First-principles data

Task: estimate the PBEsol+SOC + Landauer transport result for Ag at the symmetric Σ5 (310)[001] tilt GB in W (bcc) (replacing W, 6.3 solute atoms per nm²) (remark: the same calculation in r2SCAN missed its lab check on pure metals' clean boundaries; the solute changed the boundary's structure; may not be converged).
Answer: solute-induced increase in specific grain boundary resistance 0.93 fΩ m², Sharvin-corrected specific resistance 2.17 fΩ m², mean electron reflectance 63.7 % and areal Landauer conductance 0.2932 ×10¹⁵ S/m²

Task: estimate the PBEsol + Landauer transport result for Ru at the Σ5 (310)[001] symmetric tilt grain boundary in fcc Ir (replacing Ir, 1.07 solute atoms per nm²) (remark: the same calculation in r2SCAN missed its lab check on pure metals' clean boundaries; may not be converged).
Answer: solute-induced increase in specific grain boundary resistance 0.015 fΩ m², Sharvin-corrected specific resistance 0.799 fΩ m², mean electron reflectance 62.2 % and areal Landauer conductance 0.7781 ×10¹⁵ S/m²

Task: estimate the LAK + Landauer transport result for Ti at the Σ5 (210)[001] symmetric tilt grain boundary in fcc Al (replacing Al, 5.61 solute atoms per nm²) (remark: the same calculation in r2SCAN missed its lab check on pure metals' clean boundaries; the solute changed the boundary's structure; may not be converged).
Answer: solute-induced increase in specific grain boundary resistance 0.538 fΩ m², Sharvin-corrected specific resistance 0.988 fΩ m², mean electron reflectance 57.9 % and areal Landauer conductance 0.5857 ×10¹⁵ S/m²